DFT results

Compound; Space group; Method; Result
AgPuH2Br8; P-1; r2SCAN+rVV10; CBM effective mass 3.30 m_e
C13H10Cl2N2O; C2/c; r2SCAN+rVV10; "energy above hull (E_hull) 278 meV atom⁻¹; atomisation energy per atom 5.09 eV per atom; volumetric mass density 1.59 g/cm3"
Zr2Rh2Ag; P4/mbm; r2SCAN; computed VBM–CBM gap 0.00 eV
Ba5As2O2; Fmmm; r2SCAN+rVV10; B0 41 GPa
Co5Ni; Amm2; r2SCAN; "saturation magnetic polarisation Js 1.75 T; spin polarization at EF -67 %"
Hf3ZrAl8; P3m1; r2SCAN; "Hf 5d electron count per atom (filled states) 3.2; occupied Hf 5d band centre relative to EF -1.94 eV; Zr 4d electron count per atom (filled states) 3.2; occupied Zr 4d band centre relative to EF -1.81 eV; Al 3p electron count per atom (filled states) 2.3; occupied Al 3p band centre relative to EF -3.94 eV"
Ca6Pb2NH; Fm-3m; r2SCAN; "Pb 6s electron count per atom (filled states) 1.7; occupied Pb 6s band center relative to the valence band maximum -8.04 eV; Pb 6p electron count per atom (filled states) 4.5; occupied Pb 6p band center relative to the valence band maximum -1.17 eV; N 2p electron count per atom (filled states) 4.9; occupied N 2p band center relative to the valence band maximum -2.68 eV"
Ba3SrAm2Ir2O12; P-4; r2SCAN; "mean Bader basin volume V_Bader of Ba 22.3 Å^3; mean Bader basin volume V_Bader of Sr 17.4 Å^3; mean Bader basin volume V_Bader of Am 15.4 Å^3; mean Bader basin volume V_Bader of Ir 11.7 Å^3; mean Bader basin volume V_Bader of O 12.9 Å^3"
Sr2MnRh3Sb4; P-4m2; r2SCAN; "unscreened plasma frequency 3.62 eV; r.m.s. Fermi speed 4.73 ×10⁵ m/s; product of electrical resistivity ρ and carrier mean free path λ 19.1 ×10⁻¹⁶ Ω m²; lowest Drude plasma frequency 1.46 eV; highest plasma frequency ωp in any direction 4.31 eV; ρλ along the most favorable axis 13.8 ×10⁻¹⁶ Ω m²"
Ca2La2Zn3; R-3m; r2SCAN; "absolute value of eQV_zz/h at the lanthanum nucleus 27.9 MHz; highest La NQR frequency 5.99 MHz"
Mg2Rh3O8; C2/m; r2SCAN; "electric field gradient (EFG) Vzz at magnesium nuclei 1.02 ×10²¹ V/m²; EFG asymmetry (Mg) 0.74; absolute value of eQV_zz/h at the magnesium nucleus 4.91 MHz; highest Mg NQR frequency 1.36 MHz"
ScIn3S6; R3; r2SCAN; CBM effective mass 0.46 m_e
TaWMo2; Imm2; r2SCAN; "Re(ε) at 633 nm -0.47; ε2 at 633 nm 25"
RbK3(NO3)4; R32; r2SCAN; formation energy per atom -1.03 eV per atom
Rb3Nb(O2)4; I-42m; r2SCAN; B0 34 GPa
Ti5In4Al; P4/mmm; r2SCAN; "nearest-neighbour Ti–Al distance 2.81 angstrom; In–In nearest-neighbor distance 2.94 angstrom; Ti–Ti nearest-neighbor distance 2.94 angstrom"